Simulation summary

Within SevenNet-0 (machine-learned potential), the (111) surface of Li2O [Fm-3m] (13.2 Å film) is found to have a surface formation energy of 0.48 J/m2.
Within GGA-PBEsol, the (11-20) surface of Al2PSb [R3m] (10.3 Å film) is found to have a surface formation energy of 0.62 J/m2.
the MnP-type palladium monogermanide(001) surface (6.3 Å film) was studied in GGA-PBE, where its surface formation energy equals 1.15 J/m2.
the RuPtGeSi(100) surface [P21, no. 4] (9.6 Å film) was studied in LAK (remark: doubtful: it includes the strain energy of another functional's geometry), where its surface formation energy equals 0.56 J/m2.
the rock-salt lithium iodide(110) surface (4.3 Å film) was studied in PET-OMAD-S (machine-learned potential), where its surface formation energy equals 0.16 J/m2.
Within r2SCAN meta-GGA, the LiBeP(100) surface [P4/nmm, no. 129] (9.0 Å film) (remark: doubtful: it includes the strain energy of another functional's geometry) is found to have a surface formation energy of 0.79 J/m2.
Within DFT-LDA, the MoSi2-type Au2Al(110) surface [I4/mmm, no. 139] (9.4 Å film) is found to have a surface formation energy of 0.97 J/m2.
Within r2SCAN meta-GGA, the (010) surface of TaPtAl2 [Pmc21] (5.7 Å film) (remark: doubtful: it includes the strain energy of another functional's geometry) is found to have a surface formation energy of 2.34 J/m2.
the C54 titanium disilicide(100) surface (7.2 Å film) was studied in GGA-PBE, where its surface formation energy equals 2.08 J/m2.
Within MACE-MPA-0 (machine-learned potential), the CuAsN2(110) surface [I-42d, no. 122] (8.0 Å film) is found to have a surface formation energy of 0.43 J/m2.
Within SevenNet-l3i5 (machine-learned potential), the Co3Cu2(001) surface [Immm, no. 71] (12.1 Å film) is found to have a surface formation energy of 2.97 J/m2.
the CoNiCu2Al6(11-20) surface [P3m1, no. 156] (4.0 Å film) was studied in PET-OMat-S (machine-learned potential), where its surface formation energy equals 1.43 J/m2.
The (100) surface of NaYZnN2 [I4mm] (5.3 Å film) was studied in PET-OMAD-S (machine-learned potential), where its surface formation energy equals 1.34 J/m2.
The (0001) surface of C40 TaSi2 [P6222] (13.1 Å film) was studied in GGA-PBE (remark: doubtful: it includes the strain energy of another functional's geometry), where its surface formation energy equals 2.38 J/m2.
The (100) surface of MoWSi4 [P4/nmm] (4.8 Å film) was studied in GGA-PBE, where its surface formation energy equals 2.59 J/m2.
Within GGA-PBE, the indium(I) iodide(001) surface [Cmcm, no. 63] (9.3 Å film) (remark: doubtful: it includes the strain energy of another functional's geometry) is found to have a surface formation energy of 0.10 J/m2.